Q: What does transition-state theory on optB88-vdW//r2SCAN+rVV10 (no better than guessing on published processes) give for the initial uptake of dicarbonyl(cyclopentadienyl)(ethyl)ruthenium with no inhibitor on Cu2O(100) with 5.6 bridging OH per nm² (a model of copper's native oxide) versus amorphous SiO2 with 4.1 OH per nm² (precursor at 10 Pa) (remark: r2SCAN+rVV10 missed its lab check on sticking probabilities; first steps on ideal surfaces, not a film's selectivity; one patch of a glass that a learned potential made; the slab has a lower form; this approach missed its lab check on selectivity; uptake on SiO2 is rough; uptake on oxidised Cu may be too high)?
A: The log10 of the uptake rate on oxidised Cu over that on SiO2 (150 °C) is -8.4, the log10 of the uptake rate on oxidised Cu over that on SiO2 (250 °C) is -7.2 and the log10 of the uptake rate on oxidised Cu over that on SiO2 (350 °C) is -6.2.